Zn₂Ni₂NbTi, (10-10) film, about 15 Å thick by PBEsol => DOS near E_F (about ±0.2 eV) 0.750 states/eV per atom
HfPdSb in Pnma, (010) surface, 4.4 Å film by r2SCAN => DOS near E_F (about ±0.2 eV) 0.739 states/eV per atom
Ni₅Ge in #65, (100) facet, 7.1 Å film by r2SCAN => DOS near E_F (about ±0.2 eV) 0.895 states/eV per atom, spin polarization near the Fermi level -50.22 %, highest spin magnetic moment among all atomic sites 0.633 μ_B
CuThPO in #129 by r2SCAN+D4 => DOS near E_F (about ±0.2 eV) 0.037 states/eV per atom